{"compound": "HoO4Ta", "space_group": "C2/c", "system": "interstitial hydrogen (H(i))", "method": "r2SCAN with HSE06 band edges", "remark": "4f levels left out", "(-1/+1) transition level above the valence band [eV]": 4.04, "(-1/+1) transition level below the conduction band [eV]": 1.68}